PBEsol on HSE06 geometries predicts that the oxygen–tungsten complex (Oᵢ–W_{Hf}) in monoclinic HfO₂ (charge +1, spin 1/2, about C1 symmetry, nucleus: Hf with 8 O at 2.05 to 2.36 Å, 2.11 Å from the atom with the most spin) (remark: this charge is never the stable one; the isotropic part lacks core polarization) has an A_iso(¹⁷⁷Hf) of -20.7 MHz and a dipolar ¹⁷⁷Hf hyperfine coupling constant T (A∥ = a_iso + 2T) of -0.51 MHz.